DFT results

Within PBEsol on r²SCAN+rVV10 geometries, an isolated slab of 6 cation layers cut parallel to the (100) plane of β-Ga₂O₃ (space group C2/m) (indexed on a 12.2 × 3.0 × 5.8 Å cell, 2×1 cell, bare, doped with 1 Sn for Ga and 1 N for O per 35 Å² cell, dopants in the middle layers) (remark: not checked against measurements) is found to have a solution energy (taking up rutile SnO2 and NH3 and giving off β-Ga2O3 and H2O) of 1.573 eV per Sn and a magnitude of the change on doping in the vacuum-level step of 0.15 eV.